We ran r²SCAN on Ba1 Ga1 H5 (space group P2₁, #4) and found that its volume is 12.0 Å³/atom.
When B3 Cd5 F1 O9 (space group Cm, #8) is calculated with HSE06, the calculated band gap is 3.39 eV.
When Au1 Cl1 I2 (space group P4̄2₁m, #113) (element: I) is calculated with LDA, the field gradient Vzz at I is 96.59 10²¹ V/m², the asymmetry η of the gradient at I is 0.46, the quadrupole coupling of ¹²⁷I is 1606.8 MHz and the frequency of ¹²⁷I's highest NQR line is 464.5 MHz.
We ran r²SCAN on N4 Sr1 Ta2 (space group Cmcm, #63) and found that its mean electron effective mass is 0.49 m_e.